Simulation summary

According to HSE06, NaLiCoSnO4 (P2/m) has a crystallographic density D_x of 5.194 g/cm^3, an average nearest-neighbor distance of 2.120 Å, a lattice constant a of 5.428 Å, a cell parameter along the b axis of 3.077 Å, a cell parameter along the c axis of 5.615 Å and a lattice angle β of the conventional cell of 112.2 deg. According to r²SCAN, NaMgBi (F-43m) has a crystallographic density D_x of 4.828 g/cm^3, an average nearest-neighbor distance of 3.059 Å, a lattice constant a of 7.064 Å and an average Bi-site bond length (8 nearest neighbors) of 3.059 Å. At the r²SCAN level, FePb3SeTe3 (R3m) (remark: not the ground state) shows a crystallographic density D_x of 7.851 g/cm^3, an average nearest-neighbor distance of 3.051 Å, a lattice constant a of 4.378 Å, a cell parameter along the c axis of 43.55 Å and an average Fe-site bond length (6 nearest neighbors) of 2.917 Å. At the r²SCAN level, Ag2Rh5 (I4/mmm) shows a crystallographic density D_x of 11.80 g/cm^3, an average nearest-neighbor distance of 2.671 Å, a lattice constant a of 2.720 Å, a cell parameter along the c axis of 27.78 Å and an average Rh-site bond length (12 nearest neighbors) of 2.714 Å. According to PBEsol, RbZn4P3 (R-3m) has a crystallographic density D_x of 4.577 g/cm^3, an average nearest-neighbor distance of 2.490 Å, a lattice constant a of 3.997 Å, a cell parameter along the c axis of 34.61 Å and an average Rb-site bond length (18 nearest neighbors) of 3.686 Å. At the PBEsol level, ordered HgIn0.5Al0.5I2 (P1) shows a crystallographic density D_x of 5.962 g/cm^3, an average nearest-neighbor distance of 2.753 Å, a lattice constant a of 6.714 Å, a cell parameter along the b axis of 6.831 Å, a cell parameter along the c axis of 7.315 Å and an average distance from the I site to its first coordination shell of 2.548 Å. According to PBEsol, HgAlTeBr (P3m1) has a crystallographic density D_x of 5.419 g/cm^3, an average nearest-neighbor distance of 2.716 Å, a lattice constant a of 4.059 Å, a cell parameter along the c axis of 9.343 Å and an average Te-site bond length (3 nearest neighbors) of 2.657 Å. At the r²SCAN level, CoCuAg8 (Cmmm) (remark: not the ground state) shows a crystallographic density D_x of 10.09 g/cm^3, an average nearest-neighbor distance of 2.768 Å, a lattice constant a of 4.052 Å, a cell parameter along the b axis of 19.82 Å, a cell parameter along the c axis of 4.041 Å and an average Ag-site bond length (12 nearest neighbors) of 2.864 Å. At the r²SCAN level, PtGaGe (F-43m) shows a crystallographic density D_x of 10.55 g/cm^3, an average nearest-neighbor distance of 2.584 Å, a lattice constant a of 5.967 Å and an average Pt-site bond length (8 nearest neighbors) of 2.584 Å. At the HSE06 level, CsNaPtH2 (R3m) shows a crystallographic density D_x of 4.144 g/cm^3, an average nearest-neighbor distance of 2.153 Å, a lattice constant a of 4.888 Å and an average Na-site bond length (7 nearest neighbors) of 3.057 Å. According to HSE06, Pb6HgTe7 (I4/mmm) has a crystallographic density D_x of 8.209 g/cm^3, an average nearest-neighbor distance of 3.155 Å, a lattice constant a of 4.584 Å, a cell parameter along the c axis of 44.99 Å and an average Hg-site bond length (6 nearest neighbors) of 3.167 Å. According to r²SCAN, ordered Cs0.75Rb0.25O (C2) has a crystallographic density D_x of 4.509 g/cm^3, an average nearest-neighbor distance of 2.205 Å, a lattice constant a of 7.451 Å, a cell parameter along the b axis of 7.619 Å, a cell parameter along the c axis of 7.120 Å and a lattice angle β of the conventional cell of 92.70 deg. At the HSE06 level, LuTiNO2 (I2_12_12_1) shows a crystallographic density D_x of 7.979 g/cm^3, an average nearest-neighbor distance of 2.016 Å, a lattice constant a of 5.375 Å, a cell parameter along the b axis of 5.457 Å, a cell parameter along the c axis of 7.629 Å and an average Lu-site bond length (5 nearest neighbors) of 2.276 Å. According to r²SCAN, HfMn2Cu2Zn (Imm2) has a crystallographic density D_x of 10.09 g/cm^3, an average nearest-neighbor distance of 2.372 Å, a lattice constant a of 4.397 Å, a cell parameter along the b axis of 4.884 Å, a cell parameter along the c axis of 7.368 Å and an average nearest-neighbor distance around Cu (CN = 6) of 2.460 Å. According to PBEsol, TiV3Ru4 (P4/mmm) has a crystallographic density D_x of 9.406 g/cm^3, an average nearest-neighbor distance of 2.587 Å, a lattice constant a of 4.225 Å, a cell parameter along the c axis of 5.983 Å and an average Ti-site bond length (8 nearest neighbors) of 2.591 Å. According to r²SCAN, epsilon-Au3In has a crystallographic density D_x of 15.92 g/cm^3. At the r²SCAN level, ordered Hf0.5Zr0.5PS (Imm2) shows a crystallographic density D_x of 6.115 g/cm^3, an average nearest-neighbor distance of 2.473 Å, a lattice constant a of 3.561 Å, a cell parameter along the b axis of 4.895 Å, a cell parameter along the c axis of 12.33 Å and an average P-site bond length (6 nearest neighbors) of 2.662 Å. At the PBEsol level, Pb7Si3C4 (R3m) shows a crystallographic density D_x of 8.695 g/cm^3, an average nearest-neighbor distance of 2.338 Å, a lattice constant a of 3.394 Å, a cell parameter along the c axis of 90.88 Å and an average distance from the Pb site to its first coordination shell of 2.758 Å. According to r²SCAN, FeSnSi (I4/mmm) has a crystallographic density D_x of 7.080 g/cm^3, an average nearest-neighbor distance of 2.493 Å, a lattice constant a of 4.131 Å, a cell parameter along the c axis of 11.14 Å, an average nearest-neighbor distance around Si (CN = 5) of 2.426 Å and an average nearest-neighbor distance around Sn (CN = 5) of 2.656 Å. At the PBEsol level, AgGa2Ge (P4/mmm) shows a crystallographic density D_x of 7.532 g/cm^3, an average nearest-neighbor distance of 2.879 Å, a lattice constant a of 4.279 Å, a cell parameter along the c axis of 3.852 Å and an average Ag-site bond length (12 nearest neighbors) of 2.928 Å. At the PBEsol level, PtIrCu2 (Fm-3m) shows a crystallographic density D_x of 16.49 g/cm^3, an average nearest-neighbor distance of 2.562 Å, a lattice constant a of 5.917 Å and an average Ir-site bond length (8 nearest neighbors) of 2.562 Å. According to PBEsol, CaRhCl6 (R-3m) has a crystallographic density D_x of 2.463 g/cm^3, an average nearest-neighbor distance of 2.364 Å and a cell parameter along the c axis of 6.636 Å. According to r²SCAN, ordered LaTa0.5Nb1.5Ir2 (C222) has a crystallographic density D_x of 11.76 g/cm^3, an average nearest-neighbor distance of 2.754 Å, a lattice constant a of 6.342 Å, a cell parameter along the b axis of 10.59 Å, a cell parameter along the c axis of 6.332 Å and an average nearest-neighbor distance around Ta (CN = 4) of 2.581 Å. At the r²SCAN level, IrPdCuGa (F-43m) (+2% biaxial strain in the (001) plane) shows a crystallographic density D_x of 13.14 g/cm^3, an average nearest-neighbor distance of 2.609 Å, a shortest Cu–X distance (X in the first shell) of 2.609 Å, a distance from copper to the furthest atom in its first coordination sphere of 2.609 Å and a lattice strain Δd/d_0 of the (001) planes of -2.526 %.